Re_2 cluster supported on bare rutile TiO2(110), lowest total energy among the structures sampled, no cluster-surface reaction | GGA-PBEsol (remark: the same calculation in r2SCAN+rVV10 missed its lab check; rests on an intact structure that is metastable against reacting with the surface; depends on the slab's thickness) | binding energy per atom against isolated adatoms (positive if bound): 1.55 eV | energy to detach one atom as an isolated adatom: 3.10 eV
Cu_4 cluster on the clean distorted cubic TaN(100) surface, lowest total energy among the structures sampled, no cluster-surface reaction | r2SCAN+rVV10 (remark: this method missed its lab check; the slab's magnetism may be an artefact; a soft, vacancy-free slab, unlike the real crystal) | binding energy per atom against isolated adatoms (positive if bound): 0.67 eV
5-atom Ni cluster on TiN(111) terminated by a complete F layer at the positions of the next N layer, lowest total energy among the structures sampled, no cluster-surface reaction | RPBE (remark: the same calculation in r2SCAN+rVV10 missed its lab check; a larger cell may hold a lower, longer shape; rests on an intact structure that is metastable against reacting with the surface; a cluster changed between flat and heaped in this method; an idealized termination; the flat form isn't level) | binding energy per atom against isolated adatoms (positive if bound): 1.25 eV | energy to detach one atom as an isolated adatom: 1.71 eV | energy per atom relative to the bulk metal: 2.06 eV | binding energy per atom against free atoms (positive if bound): 2.07 eV | energy to split into adsorbed clusters of 3 and 2 atoms: 2.71 eV
Pd2 cluster on Ag(111), lowest total energy among the structures sampled, no cluster-surface reaction | RPBE (remark: the same calculation in r2SCAN+rVV10 missed its lab check) | binding energy per atom against isolated adatoms (positive if bound): 0.16 eV | energy to detach one atom as an isolated adatom: 0.32 eV | binding energy per atom against free atoms (positive if bound): 2.23 eV
adsorbed manganese cluster of 6 atoms on clean GaN(10-10), lowest total energy among the structures sampled, no cluster-surface reaction | HSE06+D3(BJ)//r2SCAN+rVV10 (remark: the same calculation in r2SCAN+rVV10 missed its lab check; the intact adatom is only metastable; a larger cell may hold a lower, longer shape; the flat form isn't level) | binding energy per atom against isolated adatoms (positive if bound): 0.31 eV
Ag_5 cluster on the hydroxylated (-111) surface of monoclinic HfO2 with 2.3 nm⁻² terminal OH and 2.3 nm⁻² bridging OH, lowest total energy among the structures sampled, no cluster-surface reaction | GGA-PBEsol (remark: the same calculation in r2SCAN+rVV10 missed its lab check) | binding energy per atom against isolated adatoms (positive if bound): 1.19 eV | energy to detach one atom as an isolated adatom: 1.20 eV | energy per atom relative to the bulk metal: 1.26 eV | binding energy per atom against free atoms (positive if bound): 1.83 eV | energy to split into adsorbed clusters of 3 and 2 atoms: 1.04 eV
cluster of 3 In atoms on Si(111) with each top Si atom bonded to one CH3, lowest total energy among the structures sampled, no cluster-surface reaction | r2SCAN+rVV10 (remark: this method missed its lab check) | binding energy per atom against isolated adatoms (positive if bound): 0.91 eV | energy to detach one atom as an isolated adatom: 1.40 eV | binding energy per atom against free atoms (positive if bound): 1.18 eV
Co_3/β-Si3N4(10-10), NH2 density 4.5 nm⁻², NH density 4.5 nm⁻², lowest total energy among the structures sampled, no cluster-surface reaction | rev-vdW-DF2 (remark: the same calculation in r2SCAN+rVV10 missed its lab check; may include a change of the surface itself; an atom lies within the surface; the flat form isn't level) | binding energy per atom against isolated adatoms (positive if bound): 1.48 eV | energy to detach one atom as an isolated adatom: 2.28 eV | energy per atom relative to the bulk metal: 2.52 eV | binding energy per atom against free atoms (positive if bound): 2.65 eV